Computed values

GGA-PBEsol run on ordered Ba₀.₅Sr₀.₅In (R3m, No. 160) (remark: without LO-TO splitting) finished: top optical phonon = 140 cm-1
HSE run on GePbPd₅ (P4/mmm, No. 123) (remark: without LO-TO splitting) finished: top optical phonon = 237 cm-1
DFT-LDA run on HfKS₂ (R3̄m, No. 166) (remark: without LO-TO splitting) finished: top optical phonon = 346 cm-1
MACE-MPA-0 (machine-learned potential) run on KScSSe (R3m) (remark: without LO-TO splitting) finished: top optical phonon = 292 cm-1